First-principles data

Fe on Al's site in α-Al2O3 (R-3c) (charge 0, spin 5/2, about C3 symmetry, nucleus: Al with 6 O at 1.85 to 1.97 Å, 2.82 Å from the atom with the most spin, mean of 3 alike) was studied in DD-PBE0 on HSE06 geometries, where its quadrupole coupling constant C$_Q$(²⁷Al) equals 1.99 MHz and its spin density integrated over the atom's Voronoi cell equals -0.001 electrons. Within PBEsol on HSE06 geometries, O$_{N}$ in aluminium nitride (charge 0, spin 1/2, about Cs symmetry, nucleus: Al with 3 N at 1.88 to 1.94 Å and 1 O at 2.03 Å, with the most spin, mean of 2 alike) (remark: this charge is never the stable one) is found to have a quadrupole coupling constant C$_Q$(²⁷Al) of 9.11 MHz and a spin density integrated over the atom's Voronoi cell of 0.160 electrons. Within DD-PBE0 on HSE06 geometries, a nearest-neighbor Al$_{Si}$–B$_{Si}$ pair in elemental silicon (charge -1, spin 1/2, about C3v symmetry, nucleus: Al with 1 B at 2.28 Å and 3 Si at 2.46 Å, part of the defect, 2.28 Å from the atom with the most spin) (remark: probably depends on the cell's size) is found to have a quadrupole coupling constant C$_Q$(²⁷Al) of 2.16 MHz and a spin density integrated over the atom's Voronoi cell of 0.078 electrons.